Computed values

Q: What does DD-PBE0 on HSE06 geometries give for Os on Ga's site in wurtzite GaN (P63mc) (charge +2, spin 1/2, about Cs symmetry, nucleus: Ga with 4 N at 1.93 to 2.03 Å, 3.27 Å from the atom with the most spin, mean of 2 alike)?
A: The quadrupole coupling eQVzz/h of ⁶⁹Ga is 24.7 MHz and the net spin on the atom (in its Voronoi cell) is 0.007 electrons.

Q: What does HSE give for S on O's site next to S on O's site in beta-Ga2O3 (C2/m) (charge +1, spin 1/2, on the O site with 3 Ga at a mean 1.91 Å and the O site with 3 Ga at a mean 1.91 Å, about Ci symmetry, nucleus: Ga with 5 O at 1.91 to 2.12 Å and 1 S at 2.31 Å, 2.31 Å from the atom with the most spin, mean of 2 alike) (remark: this charge is never the stable one)?
A: The quadrupole coupling eQVzz/h of ⁶⁹Ga is -12.6 MHz, the field-gradient asymmetry η is 0.50, the net spin on the atom (in its Voronoi cell) is -0.002 electrons, the net s spin on the atom (in its PAW sphere) is -0.002 electrons and the net p spin on the atom (in its PAW sphere) is -0.002 electrons.